The (010) surface of PbS2 [Pnnm] (10.5 Å film) was studied in HSE06 hybrid DFT, where its IP equals 4.6 eV. orthorhombic NbWMo2Se8 [Imm2] was studied in HSE06 hybrid DFT (remark: doubtful: the cell's symmetry or starting geometry may have kept it from a lower structure), where its electronic density of states near the Fermi level (within about 0.4 eV) equals 0.192 states/eV per atom. Within r2SCAN+rVV10, a palladium substitutional on platinum (next to 12 Cu) in orthorhombic Pt3AgCu8 [Pmmm] (on 1 of 12 sublattice sites) is found to have an energy of substitution of 0.2 eV. Within rVV10, a neutral interstitial fluorine atom in trigonal NbMoSeTe3 [P3m1] (periodic cell with 24 atoms) is found to have an electronic density of states near the Fermi level (within about 0.4 eV) of 0.509 states/eV per atom, a spin polarisation in the vicinity of the Fermi level of -8.70 %, a total magnetization of the cell of 1.683 Bohr magnetons and a maximum spin magnetic moment on a single atom of 0.259 Bohr magnetons.